{"compound": "rutile TiO2 with 2 Al_Ti and 1 V_O per 8-f.u. cell", "system": "lowest arrangement found, (101) film strained 50% of the way to the lattice of IrO2, space group P1", "method": "r2SCAN+rVV10", "remark": "not checked against measurements", "effective co-ordination number of titanium": 5.4, "largest titanium shift from the ideal position [Å]": 0.44, "largest oxygen shift from the ideal position [Å]": 0.28}
{"compound": "dipolar dissociation (DD) channel e⁻ + SF6 → F⁻ + [SF5]⁺ + e⁻ (gas phase)", "method": "PBE0-D3(BJ)//ωB97X-D3(BJ)", "remark": "not checked against measurements", "thermochemical reaction threshold ΔE(0 K) [eV]": 10.68}